Formula & Symmetry & System & Method & Result \\
\hline
La4Eu3Rh4Te5 & R-3m & - & DFT-PBE & magnetisation 0.17 T; size of the spin polarisation at Fermi level 26 % \\
tetragonal Na5Mn24O48 & P4/m & element: Na & r²SCAN+U & mean voltage of taking out all its Na 3.17 V \\
triclinic Au(AsF6)F2 & P-1 & - & r²SCAN+D4 & density 5.01 g/cm³; energy above competing phases 24 meV/atom \\
trigonal Cs2ThI3Cl3 & P3m1 & - & DFT-r2SCAN & energy of formation -2.05 eV per atom \\